Computed values

When a free-standing 2D crystal of LiO4I in I41/a (number of layers: 3) is calculated with PBEsol+D3, the electron affinity is 6.77 eV.

When the (110) surface of KCl (t_film = 11.3 Å) is calculated with SevenNet-0 (machine-learned potential), the surface energy is 0.28 J/m². Measurements on KCl (Fm-3m) find a mean surface energy of 0.11 J/m² (298 K).

We ran PBE on the (100) surface of TiCuAl2 in Imm2 (t_film = 8.2 Å) and found that its surface energy is 1.38 J/m².

When Ag substituting for Pt in Hf2IrPtSi2 in Pmc21 (1 in 4) is calculated with PBEsol, the lattice constant a is 3.867 Å, the lattice constant b is 7.476 Å, the lattice constant c is 6.510 Å, the mean distance from the doped site to its 4 nearest neighbours is 2.528 Å and the change in volume per atom is 0.575 %.